ordered Sn0.5Ge0.5Se (space group Pmn2_1) | r2SCAN+rVV10 | average phonon frequency of the Sn atoms 93 cm^-1 | average phonon frequency of the Ge atoms 126 cm^-1 | average phonon frequency of the Se atoms 129 cm^-1
Ca(OH)2-II | DFT (r2SCAN) | average phonon frequency of the Ca atoms 217 cm^-1 | average phonon frequency of the O atoms 355 cm^-1 | average phonon frequency of the H atoms 1647 cm^-1
Li2BaSiS4 (space group I-42m) | DFT (r2SCAN) | average phonon frequency of the Li atoms 281 cm^-1 | average phonon frequency of the Ba atoms 90 cm^-1 | average phonon frequency of the Si atoms 396 cm^-1 | average phonon frequency of the S atoms 232 cm^-1
SrAl4S7 (space group Pmn2_1) | DFT (r2SCAN) | average phonon frequency of the Sr atoms 68 cm^-1 | average phonon frequency of the Al atoms 335 cm^-1 | average phonon frequency of the S atoms 251 cm^-1